Computed values

ordered Cd0.5Zn0.5Te [No. 156], biaxially strained by +1.5% in the (0001) plane by PBEsol → lowest zone-center optical phonon frequency (negative if imaginary) 33.22 cm^-1